Calculations on Ga2ZnRuBa [P4/mmm] with r2SCAN yield a density of states at the Fermi energy of 0.26 per eV per atom.
With r²SCAN+rVV10, we obtain for Au2Ca5Sb5 [C2/m] a density of states at the Fermi energy of 0.31 per eV per atom.